Formula	Symmetry	System	Theory	Remark	Electron affinity [eV]
(110) schafarzikite-type NiSb2O4 surface	-	top layer O, then Sb and O, from the bulk band edges	r2SCAN+U	-	4.17
(001) alpha'-strontium orthosilicate surface	Pnma, #62	top layer Sr, then 2 O, from the bulk band edges	HSE06	-	-1.01
(001) Sr2PO3N surface	Pnma, #62	top layer Sr, then 2 O, from the bulk band edges	r2SCAN	-	-1.10
(021) MgNbF6 surface	C2/m, #12	top layer a half layer of F, then a half layer of Mg, F, a half layer of F and Nb, from the bulk band edges	HSE06	-	4.30
(312) Cu2MgIn2S5 surface	Cm, #8	top layer Cu2MgIn2S5, then Cu2MgIn2S5, from the bulk band edges	HSE06	-	4.45
(001) In4AsP3 surface	Amm2, #38	top layer a half layer of In, then AsP, from the bulk band edges	r2SCAN+rVV10	-	4.06
(001) CsBi2Br7 surface	P-1, #2	top layer Br, then Br and Bi, from the bulk band edges	HSE06	-	3.97
(10-11) LuCuO2 surface	P63/mmc, #194	top layer a half layer of Lu, then O, from the bulk band edges	r2SCAN	-	0.68
(110) CuGaTeS surface	Cc, #9	top layer Te, then Ga, from the bulk band edges	HSE06	-	3.74
Ca3GeO	Pnma	(100) surface, ending in Ca over CaGeO, from the bulk band edges	HSE06	The ionisation energy lies outside the usual range, so it may be wrong	1.15
(110) stannite Cu2ZnSiTe4 surface	-	top layer ZnSiTe2, then Cu2Te2, from the bulk band edges	HSE06	-	4.10
(-111) C12H36AgBiI12N4 surface	P-1, #2	top layer H (out of C2NH), then a half layer of C2H6I2, H, H, HI, C2N (out of C2NH) and C, from the bulk band edges	r2SCAN+rVV10	-	2.87
Ba3SiO5	I4/mcm	(101) surface, ending in half a plane of O over O and Ba, from the bulk band edges	r2SCAN	-	0.36
Cs2PdH4	P42/mnm	(201) surface, ending in H over half a plane of Cs, H and Pd, from the bulk band edges	HSE06	-	0.86
murdochite-type Ni6MnO8	Fm-3m	(100) surface, ending in O over Ni4O2, from the bulk band edges	HSE06	-	2.91
(100) Ba2Hf3O8 surface	C2/m, #12	top layer Ba, then 4 O, from the bulk band edges	r2SCAN	-	-1.42